DFT results

Task: estimate the r2SCAN result for MnSi₁₅N₃₂ in R3̄.
Answer: V/N 7.4 Å³/atom

Task: estimate the HSE06 result for Be₄ZrN₄ in C2/c.
Answer: hole Fermi surface complexity factor (HSE06) 1.4, smallest principal hole effective mass (HSE06) 0.33 m0, HSE06 hole effective mass along the heaviest direction 2.26 m0, smallest HSE06-calculated vertical energy distance from the hole band to the next band near the VB edge 0.27 eV, assured Nv*K* for holes (HSE06) 1.4 and assured HSE06 hole DOS effective mass 0.87 m0

Q: What does HSE06 give for CuBeGaSe₃ in Cm?
A: The computed E_gap is 1.78 eV.

Task: estimate the TDDFT on the F centre (PBE0, in an embedded cluster) result for sodalite-type Ca₄Al₆O₁₂S in I4̄3m.
Answer: mean F-center absorption energy (TDDFT) 2.75 eV, TD-DFT energy of the lowest component of the F-centre absorption band 2.75 eV and F-center band splitting (TDDFT) 0.00 eV